| formula | case | method | remark | ETS relative to the separated reactants [eV] |
|---|---|---|---|---|
| dried amorphous SiO2 surface exposing strained Si sites (free OH density 1.4 nm⁻²) | reaction HfCp(NMe2)3 → Hf(C5H5)(NMe2)2* + NMe2* (opening one of the surface's Si-O bonds; HfCp(NMe2)3 = (cyclopentadienyl)tris(dimethylamido)hafnium), cell footprint 1.45 nm² | r2SCAN+rVV10 | this method missed its lab check on barriers; a lower path may exist; an unconfirmed saddle; one patch of a glass that a learned potential made; the slab has a lower form | -2.31 |